Calculated properties

[transition-state theory on r2SCAN+rVV10] otherwise clean GaAs(001)-c(4×4)α, reaction AsH3(g) + Cl* → AsH2* + HCl(g) (exchange with a surface group; the molecule's H atom bonds to the surface group's Cl atom, and the rest of the molecule stays on the surface) at a surface Ga atom, with H on a neighbouring As, dimer in the middle of its block, 1.28 nm² surface cell (remark: not checked against measurements; a lower path may exist; the barrier may be largely the molecule's release from another site): log10 of the rate of crossing the barrier in s⁻¹ (from the gas at 1 Torr, per free site, 400 °C) = -3.4, log10 of the rate of crossing the barrier in s⁻¹ (from the gas at 1 Torr, per free site, 550 °C) = -2.1, log10 of the rate of crossing the barrier in s⁻¹ (from the gas at 1 Torr, per free site, 700 °C) = -1.2, log10 of the rate constant of crossing the barrier in s⁻¹ (from the adsorbed state, 400 °C) = 2.2, log10 of the rate constant of crossing the barrier in s⁻¹ (from the adsorbed state, 550 °C) = 4.2, log10 of the rate constant of crossing the barrier in s⁻¹ (from the adsorbed state, 700 °C) = 5.6
[transition-state theory on r2SCAN+rVV10] β-Si3N4 (0001) surface with NH2 and NH densities of 6.0 and 6.0 nm⁻², respectively, reaction Ni(CO)4 → Ni(CO)3* + CO (neutral ligand's displacement), A = 1.50 nm² per surface cell (remark: not checked against measurements): log10 of the rate of crossing the barrier in s⁻¹ (from the gas at 1 Torr, per free site, 100 °C) = -7.8, log10 of the rate of crossing the barrier in s⁻¹ (from the gas at 1 Torr, per free site, 200 °C) = -5.5, log10 of the rate of crossing the barrier in s⁻¹ (from the gas at 1 Torr, per free site, 300 °C) = -4.0, log10 of the rate of crossing the barrier in s⁻¹ (from the gas at 1 Torr, per free site, 400 °C) = -2.9, log10 of the rate constant of crossing the barrier in s⁻¹ (from the adsorbed state, 100 °C) = -1.4, log10 of the rate constant of crossing the barrier in s⁻¹ (from the adsorbed state, 200 °C) = 1.9